First-principles data

## Co6OF11 (space group Amm2)
r²SCAN+U shifted to the HSE06 gap results
a-axis refractive index at 589 nm: 1.72
refractive index for 589 nm light polarised parallel to the b-axis: 1.60
refractive index at 589 nm for light polarized along c: 2.01